With r2SCAN+U, we obtain for NiSO4·H2O (C2/c) a percentage change in lattice constant a for a volume change of 1% of 0.16, a Δb/b (%) per 1% ΔV/V of 0.38 and a linear strain along c (%) per 1% increase in volume of 0.29.
With r2SCAN, we obtain for FeTaSi (Pnma, No. 62) a percentage change in lattice constant a for a volume change of 1% of 0.29, a Δb/b (%) per 1% ΔV/V of 0.30 and a linear strain along c (%) per 1% increase in volume of 0.41.